Calculated properties

Q: What does HSE06 give for BaErAgSe3 [Cmcm] (remark: 4f levels left out)?
A: The theoretical band-gap energy is 2.04 eV.

Task: estimate the r2SCAN result for La3IrPt [R3, No. 146].
Answer: theoretical band-gap energy 0.00 eV

Q: What does r²SCAN+rVV10 give for La3Ni3Bi [Cmcm, No. 63]?
A: The theoretical band-gap energy is 0.00 eV.

Q: What does HSE06 give for K2AuAsS4 [P21/m, No. 11]?
A: The theoretical band-gap energy is 1.78 eV.